r2SCAN+rVV10 gives InTe2 (Cmce) a formation energy of -0.33 eV per atom. r²SCAN gives Ba3SrO3 (Pmmn) a formation energy of -2.38 eV per atom. r²SCAN gives Ti3NbGe2 (I4mm) a density of 6.47 g/cm³, an energy above competing phases of 35 meV/atom, a cohesive energy of 5.33 eV/atom and a states at Fermi level of 0.34 per eV per atom. r2SCAN+U predicts that Mn3FeV2F12 (Cmm2) has a bulk modulus of 100 GPa.